Calculated properties

GGA-PBE predicts that CaCuMgS3 (P-62m, no. 189) has a theoretical bandgap energy of 0.0 eV.